Calculations on Se substituting for Li in ferroelectric LiTaO3 in R3c (1 in 8) with optB88-vdW yield a net spin magnetisation per cell of 0.997 Bohr magnetons and a maximum site-projected spin moment of 0.416 Bohr magnetons.

Calculations on a 2D sheet of monoclinic Hf2Pt3S7Se3 in Cm (2L) with HSE06+D3(BJ) yield a calculated smallest valence-to-conduction band gap at the same k-point of 1.463 eV and a hole effective mass (harmonic mean over directions) of 0.262 m0.

With r2SCAN+rVV10, we obtain for a neutral Ni-on-Pd antisite defect (next to 4 Ni, 4 Pd and 4 Sn) in orthorhombic Pd3Ni3Sn2 in Pmmm (32-atom supercell, referenced to the pure elements) a defect formation enthalpy ΔHf of 0.58 eV.

With HSE06+D3(BJ), we obtain for trigonal Zr2TaNbTe8 in P-3m1 a near-Fermi-level density of states (DOS, window half-width ≈ 0.4 eV) of 0.388 states/eV per atom.

With r2SCAN+D4, we obtain for Zn at the In position (next to 1 As and 3 Sb) in trigonal InAl2As2Sb in P3m1 (1 out of 8) a substitutional energy of -0.52 eV.

With HSE, we obtain for neutral interstitial Li in monoclinic GeSi4C5 in C2 (40 atoms/cell) a calculated largest spacing between adjacent energy levels near the Fermi level of 1.229 eV and a calculated gap between the highest occupied and lowest unoccupied levels of 0.000 eV.

Calculations on the (001) facet of tetragonal Nb4O5 in P42/nmc (7.2 Å thick) with BLYP (remark: doubtful: it includes the strain energy of another functional's geometry) yield a surface formation energy of 1.62 J m⁻².

With HSE, we obtain for a neutral O vacancy (next to 4 La) in La6IrO12 in R-3 (38-atom cell) a calculated gap between the highest occupied and lowest unoccupied levels of 1.744 eV, a net spin magnetisation per cell of 4 Bohr magnetons and a maximum site-projected spin moment of 1.089 Bohr magnetons.

Calculations on rhombohedral K3CuC4N4 in R3c with HSE yield a calculated largest spacing between adjacent energy levels near the Fermi level of 5.600 eV and a calculated gap between the highest occupied and lowest unoccupied levels of 5.600 eV.

Calculations on trigonal Ca2Pd6As3 in P31m with GGA-PBEsol yield a near-Fermi-level density of states (DOS, window half-width ≈ 0.4 eV) of 0.360 states/eV per atom.

Calculations on the (11-20) facet of trigonal AuCuSnBi in P3m1 (4.4 Å thick) with PET-MAD-S 1.6 (machine-learned potential) yield a surface formation energy of 0.57 J m⁻².

With PET-OMAD-S (machine-learned potential), we obtain for neutral interstitial H in monoclinic VMo2NbS8 in Cm (24-atom supercell, referenced to the pure elements) (remark: doubtful: it includes the strain energy of another functional's geometry) a defect formation enthalpy ΔHf of -0.07 eV.

Calculations on the (110) facet of cubic SrLaCoH6 in F-43m (10.3 Å thick) with PBEsol+SOC yield a surface formation energy of 0.85 J m⁻².

Calculations on Ba at the Na position in rhombohedral NaBiF6 in R-3 (1 out of 4) with r²SCAN (remark: doubtful: the moment doesn't fit the electron count, so bands are partly filled on this k-mesh) yield a net spin magnetisation per cell of 0.507 Bohr magnetons and a maximum site-projected spin moment of 0.031 Bohr magnetons.

Calculations on Sr2CaZn9 in C2/m with r²SCAN yield a near-Fermi-level density of states (DOS, window half-width ≈ 0.4 eV) of 0.437 states/eV per atom.

Calculations on a neutral O vacancy in tetragonal CsO2 (24-atom cell, Cs-rich growth conditions) with DFT-LDA (remark: doubtful: it includes the strain energy of another functional's geometry) yield a defect formation enthalpy ΔHf of 0.53 eV.

With r²SCAN, we obtain for Sb at the Si position (site 5 of 7) in rhombohedral GeSi15 in R3 (1 out of 30) a lattice constant a of 9.493 angstrom, a unit-cell parameter c of 11.57 angstrom, a doped-site bond distance d_avg, averaged over the 4 nearest neighbours of 2.604 angstrom and a ΔV_atom/V_atom of 1.617 %.

With r²SCAN, we obtain for Te at the I position in gamma-Ag3SI (1 out of 9) a net spin magnetisation per cell of 1 Bohr magnetons and a maximum site-projected spin moment of 0.200 Bohr magnetons.

Calculations on the (001) facet of orthorhombic HfTi2Sb in Cmcm (7.8 Å thick) with HSE yield a near-Fermi-level density of states (DOS, window half-width ≈ 0.2 eV) of 0.803 states/eV per atom.

With r²SCAN, we obtain for monoclinic LaY5N6 in C2/m a lattice constant a of 6.088 angstrom, a unit-cell parameter b of 10.55 angstrom and a unit-cell parameter c of 6.080 angstrom.

Calculations on Sb at the Co position in tetragonal Co2HfSi2 in I4/mmm (1 out of 10) with r²SCAN yield a substitutional energy of 4.59 eV.

Calculations on Bi at the Sb position (site 2 of 3) in tetragonal In5AlSb6 in P-4m2 (1 out of 24) with HSE yield a calculated largest spacing between adjacent energy levels near the Fermi level of 0.483 eV and a calculated gap between the highest occupied and lowest unoccupied levels of 0.483 eV.

With GGA-PBEsol, we obtain for Hf at the Lu position in β-Lu2Si2O7 (1 out of 6) a substitutional energy of 2.72 eV.

Calculations on a neutral Au-on-Ti antisite defect in tetragonal TiAu in P4/mmm (32 atoms/cell) with r²SCAN yield a near-Fermi-level density of states (DOS, window half-width ≈ 0.4 eV) of 1.131 states/eV per atom.

With GAM, we obtain for the (010) surface of Hg2Zn3Se4Te in Imm2 (8.4 Å film) a conduction band minimum below the vacuum level of 4.15 eV.

Calculations on triclinic ZnHg7Se2Te4S2 in P1 with GGA-PBEsol yield an atomic volume of 29.6 A^3/atom.

Calculations on orthorhombic LaAuGa2 in Cmcm with vdW-DF2 yield an atomic volume of 24.2 A^3/atom.

With HSE, we obtain for a neutral Tl-on-S antisite defect in monoclinic RbTlS in C2/m (36 atoms/cell) a calculated largest spacing between adjacent energy levels near the Fermi level of 0.552 eV, a calculated gap between the highest occupied and lowest unoccupied levels of 0.420 eV, a net spin magnetisation per cell of 3 Bohr magnetons and a maximum site-projected spin moment of 0.576 Bohr magnetons.

With HSE, we obtain for monoclinic Y3Ge2Si2 in C2/m a calculated VBM–CBM gap of 0.00 eV.

With HSEsol, we obtain for the (10-10) facet of trigonal RuCo3 in P-3m1 (6.7 Å thick) (remark: doubtful: it includes the strain energy of another functional's geometry) a surface formation energy of 2.29 J m⁻².

Calculations on the (001) facet of orthorhombic Ti5VGa6 in Immm (17.5 Å thick) with BEEF-vdW yield a near-Fermi-level density of states (DOS, window half-width ≈ 0.2 eV) of 0.755 states/eV per atom.

With r2SCAN+rVV10, we obtain for Nb substituting for Ti in Ti2ZnN in P63/mmc (1 in 16) a substitutional energy of 0.93 eV.